At the r2SCAN level, a Si vacancy with added 2 H near the interface of SiO2 on the polar faces of 4H-SiC (depth 0.7 Å in the 4H-SiC, SiO2 on Si-face (0001), interface 1) (remark: one site in one model; not checked against measurements) shows a binding energy (positive if bound) relative to 2 separate atoms of interstitial H 7.0 Å into the 4H-SiC (Fermi level at the CBM of 4H-SiC) of 5.96 eV.